Computed values

- MgZr3N [Pm-3m, #221]: r²SCAN vibrational free energy (50 K) 44 meV/atom, vibrational free energy (100 K) 41 meV/atom, vibrational free energy (200 K) 27 meV/atom, vibrational free energy (298 K) 3 meV/atom, vibrational free energy (600 K) -111 meV/atom, vibrational free energy (1000 K) -320 meV/atom
- MgHgSe2 [R3m, #160], holes: r2SCAN+SOC (remark: The undoped crystal's own electrons and holes change the coefficient by 10 μV/K or more up to 10¹⁸ per cm³ at 600 K and up to 10¹⁹ at 900 K, and the second set's often at heavier doping and lower temperature too. Those values, of which some even have their sign reversed, hang on the gap, and on giving electrons and holes the same relaxation time. r2SCAN usually makes a gap too narrow. HSE06 gives these bands a gap of 1.00 eV) Seebeck coefficient at 300 K (doping 1e+18 per cm³) 464 μV/K, Seebeck coefficient at 300 K (doping 1e+19 per cm³) 278 μV/K, Seebeck coefficient at 300 K (doping 1e+20 per cm³) 139 μV/K, Seebeck coefficient at 300 K (doping 1e+21 per cm³) 47 μV/K
- BiZnInS4 [Imma, #74]: r²SCAN mean on site force constant (Bi) 123 N/m, mean on site force constant (Zn) 71 N/m, mean on site force constant (In) 104 N/m, mean on site force constant (S) 103 N/m
- SrAl2O4 [P21]: r²SCAN rms displacement at 298 K (O, a) 0.092 Å, rms displacement at 298 K (O, b) 0.096 Å, rms displacement at 298 K (O, c) 0.102 Å